{"compound": "IrSbTe", "space_group": "P2₁3, No. 198", "method": "vdW-DF3-opt1", "computed bandgap energy [eV]": 0.61}
{"compound": "Cd₃Mg₃Se₅Te", "space_group": "P3m1, No. 156", "method": "PBEsol0+SOC", "computed direct band gap [eV]": 1.665}
{"compound": "CSe₂TaV", "space_group": "P3m1, No. 156", "method": "HSE06+D3(BJ)", "electronic DOS in a window of about ±0.2 eV centered on the Fermi energy [states/eV per atom]": 0.152}
{"compound": "MoS₆V₂", "space_group": "R3̄, No. 148", "system": "+1.6% axial strain in the [112̄0] direction", "method": "r²SCAN+rVV10", "electronic DOS in a window of about ±0.2 eV centered on the Fermi energy [states/eV per atom]": 0.600, "strain energy Es [meV per atom]": 2.304, "uniaxial tensile stress (negative in compression) [GPa]": 2.530}
{"compound": "zincblende magnesium oxide", "method": "LAK", "remark": "doubtful: it includes the strain energy of another functional's geometry", "ΔE relative to the B1 phase [meV per atom]": 115.6}
{"compound": "RuPt2Cd", "space_group": "P4/mmm", "method": "DFT-PBEsol", "elastic stiffness coefficient c13 [GPa]": 169.6, "elastic stiffness coefficient c33 [GPa]": 310.3, "elastic stiffness coefficient c44 [GPa]": 73.12, "Drude plasma energy ħω_p averaged over directions [eV]": 5.118, "unscreened plasma energy in the basal plane [eV]": 5.847, "intraband plasma energy for polarisation parallel to the c axis [eV]": 3.196}
{"compound": "Ba₂PbZn", "space_group": "Fm3̄m, No. 225", "method": "PBEsol+D3(BJ)", "isotropic aggregate VP [km s⁻¹]": 3.098, "transverse acoustic velocity vT in polycrystalline form [km s⁻¹]": 1.765, "Debye temperature from elastic constants [K]": 181.6}
{"compound": "Ga4P2AsSb", "space_group": "Pmm2", "method": "DFT-PBEsol", "computed bandgap energy [eV]": 0.35}
{"compound": "AsClSe", "space_group": "C2/m, No. 12", "system": "at 3 GPa", "method": "rVV10", "volume per atom [Å³ per atom]": 23.4}
{"compound": "Nb₂Pd", "space_group": "Fmmm, No. 69", "system": "+1% equibiaxial strain in (100), other strain components zero", "method": "r²SCAN+rVV10", "electronic DOS in a window of about ±0.2 eV centered on the Fermi energy [states/eV per atom]": 0.697, "average Fermi velocity [10⁵ m/s]": 5.208, "strain energy Es [meV per atom]": 4.303, "⟨σ∥⟩ (tension positive) [GPa]": 4.062}
{"compound": "TiNbAu", "space_group": "P4/nmm", "method": "DFT-PBEsol", "B0 [GPa]": 167}
{"compound": "MgNbPt2", "space_group": "P4/mmm", "method": "DFT-HSE06", "arithmetic mean of the Voigt and Reuss shear moduli [GPa]": 99.65, "Young's modulus E in the Hill approximation [GPa]": 251.4, "elastic stiffness coefficient c11 [GPa]": 357.6, "elastic stiffness coefficient c12 [GPa]": 63.36, "elastic stiffness coefficient c13 [GPa]": 125.3, "elastic stiffness coefficient c33 [GPa]": 245.0}
{"compound": "silver aluminum sulfide", "space_group": "P3m1, No. 156", "method": "RPA@r²SCAN", "total energy with respect to the R3̄m structure [meV per atom]": 14.58}
{"compound": "GeLi₂MoN₄", "space_group": "I4̄, No. 82", "system": "+2% equibiaxial strain in (001), other strain components zero", "method": "PET-OMAD-S (machine-learned potential)", "strain energy Es [meV per atom]": 4.758, "⟨σ∥⟩ (tension positive) [GPa]": 3.134}
{"compound": "NiRuZr₄", "space_group": "I422, No. 97", "method": "DFT-r2SCAN", "lowest optical phonon frequency at Γ (imaginary shown as negative) [cm-1]": 79.23}
{"compound": "C54 titanium disilicide", "space_group": "Fddd, No. 70", "system": "-2.4% axial strain in the [100] direction", "method": "MACE-MPA-0 (machine-learned potential)", "remark": "without LO-TO splitting", "maximum zone-center phonon frequency (no LO-TO splitting) [cm-1]": 397}